Calculated properties

Q: What does rMS-RPBEl give for FePdNi (Amm2)?
A: The density of states within about 0.2 eV of the Fermi level is 0.673 states/eV per atom, the spin polarisation near the Fermi level is -58.51 % and the largest spin moment on one atom is 3.071 μB.

Task: estimate the DFT-r2SCAN result for CaAuGa6 (P4/mmm) (+1.5% biaxial strain in the (001) plane) (remark: doubtful: the k-mesh, or the interpolation on it, may be too coarse).
Answer: density of states within about 0.2 eV of the Fermi level 0.293 states/eV per atom